Within HSE06 with independent particles, at long wavelengths, BiCu$_2$SbS$_4$ in Pmn2$_1$, No. 31 (wavelength: 1550) is found to have a static refractive index (HSE06, independent-particle approximation) of 3.18 and a long-wavelength birefringence in the independent-particle approximation with HSE06 bands of 0.082. CaSn$_2$Ru(SO$_4$)$_6$ in R3, No. 146 (wavelength: 589) was studied in HSE06 with independent particles, at long wavelengths, where its static refractive index (HSE06, independent-particle approximation) equals 1.58 and its long-wavelength birefringence in the independent-particle approximation with HSE06 bands equals 0.005. CsBe$_4$P$_3$ in P4/mmm, No. 123 (wavelength: 589) was studied in HSE06 with independent particles, at long wavelengths, where its static refractive index (HSE06, independent-particle approximation) equals 2.71 and its long-wavelength birefringence in the independent-particle approximation with HSE06 bands equals 0.108.